Calculated properties

Compound; Symmetry; System; Functional; Remark; Result
Tl2Cu2GeTe4; Fmm2; -; r2SCAN meta-GGA; -; energy of formation -0.2 eV/atom
Ru2Co3; Immm; (110) surface, 8.4 Å film; r2SCAN meta-GGA; -; "mean distance to the nearest neighbour 2.451 Å; distance between the film's outermost nuclei 6.326 Å; shortest distance between two atoms 2.384 Å"
La2CoPdC; P4/mmm; -; r2SCAN meta-GGA; -; "elastic constant C33 296.9 GPa; elastic constant C44 14.00 GPa; Poisson's ratio (Hill average) 0.340"
(110) Pb3Sn2SeTe4 surface; I4/mmm; 9.5-Å-thick slab; HISS; -; electron affinity 3.7 eV
SrCuO2; Cmcm; W_Cu center, 1 of 8 replaced; HISS; doubtful: the cell isn't fully relaxed; density of states within about 0.4 eV of the Fermi level 0.104 states/eV per atom
Fr2ZnF4; I4/mmm; -; r2SCAN meta-GGA; -; "lattice constant a 4.328 Å; lattice constant c 14.92 Å"
Zr2TiAu; P4/mmm; (110) surface, 4.4 Å film; HSE06 hybrid DFT; -; calculated band gap 0.0 eV
L12 Ni3Fe; Pm-3m; Mn substituting for Ni, 1 in 24; r2SCAN+rVV10; -; "density of states within about 0.4 eV of the Fermi level 0.615 states/eV per atom; spin polarisation near the Fermi level -56.85 %; net spin moment of the cell 45.03 μB; largest spin moment on one atom 3.547 μB"
BaSrCa4P2Sb2; I4mm; -; DFT (PBEsol); -; energy of formation -1.0 eV/atom
ZrIr2In; P4/mmm; -; r2SCAN+SOC; -; density of states within about 0.4 eV of the Fermi level 0.366 states/eV per atom
Mg3Au2Ag2; R-3m; (0001) surface, 6.7 Å film; HSE06 hybrid DFT; doubtful: it includes the strain energy of another functional's geometry; surface energy 0.9 J/m2
Au4Ag; I4/mmm; neutral Ag_i center, 25-atom supercell; OFR2; -; density of states within about 0.4 eV of the Fermi level 0.261 states/eV per atom
Sc4Pt2PdAg; R-3m; neutral Sc_Ag center, 32-atom supercell, referenced to the pure elements; PET-MAD-S 1.6 (machine-learned potential); -; defect formation energy 0.6 eV
(100) EuGa2Al2 surface; I4/mmm; 6.3-Å-thick slab; DFT (PBEsol); -; largest spin moment on one atom 6.867 μB
Mg2Ti4CN; P-3m1; -; HSE06 hybrid DFT; -; calculated band gap 0.0 eV
(101) Hf5MoRu4 surface; P4/mmm; 6.3-Å-thick slab; r2SCAN meta-GGA; -; surface energy 2.9 J/m2
(100) LaCuIn3 surface; I4mm; 4.5-Å-thick slab; WC; -; work function 3.8 eV
InGaAsSb; P2221; Te_Sb center, 1 of 8 replaced; DFT-LDA; doubtful: it includes the strain energy of another functional's geometry; substitution energy 0.0 eV
TaSi2C3; Cmc21; (110) surface, 14.7 Å film; r2SCAN meta-GGA; -; calculated band gap 0.0 eV
ZrPt3Al2; P63/mmc; Si_Al center, 1 of 12 replaced; HSE06 hybrid DFT; -; density of states within about 0.4 eV of the Fermi level 0.324 states/eV per atom
HgPb2Br4; C2/m; -; HSE06 hybrid DFT; -; calculated smallest direct gap 2.082 eV
Pb4Sn4S7Se; Pm; neutral V_Pb center (site 2 of 4), 32-atom supercell, referenced to the pure elements; AM05; doubtful: it includes the strain energy of another functional's geometry; defect formation energy 1.5 eV
MoRu4Ni3; Pmm2; Co_Ru center (next to 4 Mo, 4 Ni and 4 Ru), 1 of 16 replaced; r2SCAN meta-GGA; -; density of states within about 0.4 eV of the Fermi level 1.150 states/eV per atom
(11-20) CaYCu2Ge2 surface; P-3m1; 6.3-Å-thick slab; r2SCAN+SOC; -; work function 4.1 eV